monoclinic hafnia (P2_1/c, no. 14), Ir replacing Hf, charge -2, spin 1/2, about C1 symmetry, nucleus: Hf with 7 O at 2.05 to 2.27 Å and 1 Ir at 2.85 Å, 2.85 Å from the atom with the most spin
functional: PBEsol on HSE06 geometries
remark: hardly checked against measurements for such a metal; this charge is never the stable one; the isotropic part lacks core polarization
isotropic ¹⁷⁷Hf hyperfine coupling a: -4.71 MHz
axial ¹⁷⁷Hf hyperfine coupling b (A∥ = a + 2b): -0.41 MHz